r2SCAN+rVV10 predicts that a vacuum-separated ZrO2 (111) slab containing 5 cation planes and constructed from the non-centrosymmetric orthorhombic structure (space group Pca2_1) (polar axis c, with 2 H2O taken up on each face per 46 Å² cell) (remark: not checked against measurements; it may have no barrier to the lower form; only metastable) has an avg. OH–cation bond length (CN 2, positive polar face) of 2.16 Å, a mean Bader charge of μ_2-OH on the face at the positive end of the polarization of -0.69 e, an avg. OH–cation bond length (CN 3, positive polar face) of 2.32 Å and a mean Bader charge of μ_3-OH on the face at the positive end of the polarization of -0.70 e.
r2SCAN+rVV10 predicts that a free-standing (111) film of 2 cation layers cut from polar orthorhombic (Pca21) Hf0.5Zr0.5O2 (polar axis c, Hf and Zr in alternate planes, with 1 × (OH⁻ added on the positive face and H⁺ added on the negative face) per 45 Å² cell) (remark: not checked against measurements) has an avg. OH–cation bond length (CN 2, positive polar face) of 2.30 Å and a mean Bader charge of μ_2-OH on the face at the positive end of the polarization of -0.68 e.
r2SCAN+rVV10 gives a free-standing (-111) slab of monoclinic (P21/c) HfO2 with 5 cation layers (with 1 HF taken up on each face per 44 Å² cell) (remark: not checked against measurements; sensitive to the arrangement of H) an avg. bond length of OH bound to 2 cations (lower-E_vac face) of 2.16 Å and an atoms-in-molecules (AIM) charge averaged over OH species bonded to 2 cations on the face with the lower-lying vacuum level of -0.67 e.